We ran HSE06 ΔSCF on r2SCAN geometries on a Zn atom (neighbours O at 1.88, 2.08 and 2.11 Å; H at 1.63 Å; nearest metal Ga at 2.66 Å; 1.35 Å from the defect) at an O vacancy holding one H (charge -1; as H on metal; the missing O was bonded to 2 Ga and 2 Zn; nearest metals Zn at 1.3 Å, Ga at 1.9 Å, Ga at 2.4 Å, Zn at 2.5 Å and Zn at 2.9 Å) in a-InGaZnO (In:Ga:Zn = 1:1:4) (remark: not checked against measurements; a learned potential made the glass; metals trap two of the electrons, and in HSE06 such forms are almost never as stable as charge +1; without the cell's charged background, about 0.2 eV higher per unit of positive charge) and found that its Zn 2p XPS binding energy shift vs. the mean over Zn atoms in the defect-free film is 0.46 eV.

We ran LAK ΔSCF on r2SCAN geometries on a Zn atom (neighbours O at 2.02, 2.06, 2.07 and 2.12 Å; H at 1.72 Å; nearest metal Zn at 2.82 Å; 1.72 Å from the defect) at an O vacancy with one H 4.4 Å away (charge +1; as H on metal; the missing O was bonded to 2 Ga and 1 Zn; the metals nearest to the vacant site are Ga at 1.8 Å, Ga at 2.0 Å, Zn at 2.7 Å, Zn at 2.9 Å and Zn at 3.2 Å) in amorphous InGaZnO$_{4}$ quenched at 3 K/ps (remark: not checked against measurements; a learned potential made the glass; without the cell's charged background, about 0.2 eV higher per unit of positive charge) and found that its Zn 2p XPS binding energy shift vs. the mean over Zn atoms in the defect-free film is -0.12 eV.

When a Zn atom (neighbours O at 1.97, 2.01 and 2.01 Å; H at 1.66 Å; nearest metal Zn at 2.85 Å; 1.66 Å from the defect) at an O vacancy holding two H (charge 0; as two H on metals; the missing O was bonded to 4 Zn; nearest metals Zn at 1.9 Å, Zn at 1.9 Å, Zn at 1.9 Å, Zn at 2.2 Å and Ga at 3.5 Å) in amorphous In-Ga-Zn oxide (In:Ga:Zn = 5:1:6) is calculated with r2SCAN ΔSCF (remark: not checked against measurements; a learned potential made the glass), the Zn 2p XPS binding energy shift vs. the mean over Zn atoms in the defect-free film is 0.37 eV.

We ran r2SCAN ΔSCF on a Zn atom (with a share of the trapped electrons; neighbours O at 1.92, 1.99 and 2.00 Å; nearest metal Zn at 2.55 Å; 1.64 Å from the defect) at an O vacancy (charge 0; the missing O was bonded to 1 Ga and 3 Zn; nearest metals Zn at 1.6 Å, Zn at 1.6 Å, Zn at 1.9 Å, Ga at 2.2 Å and Ga at 3.2 Å) in amorphous Ga-Zn oxide (Ga:Zn = 1:1) (remark: not checked against measurements; a learned potential made the glass) and found that its Zn 2p XPS binding energy shift vs. the mean over Zn atoms in the defect-free film is 0.09 eV.

We ran HSE06 ΔSCF on r2SCAN geometries on a metal with a share of the trapped electrons at an O vacancy (charge 0) in a-GaZnO (Ga:Zn = 1:5) (remark: not checked against measurements; a learned potential made the glass; some sites include a lasting rearrangement of the glass) and found that its Zn 2p core-level shift (CLS) averaged over 34 Zn sites and referenced to the mean Zn binding energy in the defect-free film is 0.04 eV, its lowest shift in Zn 2p core-electron binding energy (ΔCEBE) among 34 zinc sites, measured from the zinc mean in the defect-free film is -0.73 eV, its maximum ΔE$_{B}$(Zn 2p) over 34 Zn-occupied sites, referenced to the mean for Zn in the defect-free film is 0.78 eV, its 1-standard-deviation spread of the Zn 2p XPS chemical shift over the 34 sites at which that atom is zinc is 0.42 eV, its average Zn 2p chemical shift for zinc bonded to 2 O (6 sites, relative to the mean zinc binding energy in the defect-free film) is 0.54 eV and its average Zn 2p chemical shift for zinc bonded to 3 O (28 sites, relative to the mean zinc binding energy in the defect-free film) is -0.07 eV.

When a Zn atom (with a share of the trapped electrons; neighbours O at 1.94, 1.95 and 2.07 Å; nearest metal Zn at 2.42 Å; 4.34 Å from the defect) at interstitial H (charge -1; as a hydroxyl; nearest metals Zn at 2.4 Å, Zn at 2.4 Å, In at 2.6 Å, Zn at 2.7 Å and In at 2.9 Å) in a-InZnO (In:Zn = 1:5) is calculated with LAK ΔSCF on r2SCAN geometries (remark: not checked against measurements; a learned potential made the glass; it may ionize in a larger cell; metals trap two of the electrons, and in HSE06 such forms are almost never as stable as charge +1; without the cell's charged background, about 0.2 eV higher per unit of positive charge), the Zn 2p XPS binding energy shift vs. the mean over Zn atoms in the defect-free film is -0.02 eV.

When a Zn atom (with a share of the trapped electrons; neighbours O at 1.97, 2.08 and 2.12 Å; nearest metal In at 2.59 Å; 4.32 Å from the defect) at interstitial H (charge -1; as a hydroxyl; nearest metals Zn at 2.4 Å, Zn at 2.4 Å, Ga at 2.6 Å, In at 2.7 Å and Ga at 3.0 Å) in amorphous In-Ga-Zn oxide (In:Ga:Zn = 1:3:6) is calculated with LAK ΔSCF on r2SCAN geometries (remark: not checked against measurements; a learned potential made the glass; metals trap two of the electrons, and in HSE06 such forms are almost never as stable as charge +1; includes a lasting rearrangement of the glass; without the cell's charged background, about 0.2 eV higher per unit of positive charge), the Zn 2p XPS binding energy shift vs. the mean over Zn atoms in the defect-free film is -0.15 eV.

We ran HSE06 ΔSCF on r2SCAN geometries on a Zn atom (neighbours O at 1.94, 1.97, 2.08 and 2.22 Å; H at 1.75 Å; nearest metal Zn at 2.81 Å; 1.75 Å from the defect) at interstitial H (charge -1; as H on metal; nearest metals Zn at 1.8 Å, In at 2.0 Å, In at 2.1 Å, Zn at 2.9 Å and Zn at 2.9 Å) in a-InZnO (In:Zn = 1:2) (remark: not checked against measurements; a learned potential made the glass; usually not the lowest form at this charge; includes a lasting rearrangement of the glass; without the cell's charged background, about 0.2 eV higher per unit of positive charge) and found that its Zn 2p XPS binding energy shift vs. the mean over Zn atoms in the defect-free film is 0.01 eV.